Calculations on SnTiHfS6 in Cm with TM yield a CBM effective mass of 0.71 m_0.
With MS2, we obtain for U2S3OCl4 in R3m a CBM effective mass of 5.12 m_0.
Calculations on InSn2SbTe5 in Cmc21 with r2SCAN-L (remark: doubtful) yield a CBM effective mass of 0.29 m_0.
With DFT-HSE06, we obtain for HgSb2S2Cl2 in C2/m (remark: doubtful: it relaxed to a cell whose proportions differ from the given one's by over 8%) a CBM effective mass of 0.31 m_0.
With r2SCAN+rVV10, we obtain for Tl2MnSiSe4 in I-42m (remark: not the ground state) a CBM effective mass of 0.31 m_0.
Calculations on SrBa3PBr5 in Imm2 with DFT-PBEsol yield a CBM effective mass of 0.49 m_0.
Calculations on Ba4TeSeH4 in Cmmm with DFT-r2SCAN yield a CBM effective mass of 0.49 m_0.
Calculations on Ag2TlAsS4 in I222 with v2-sregTM yield a CBM effective mass of 1.05 m_0.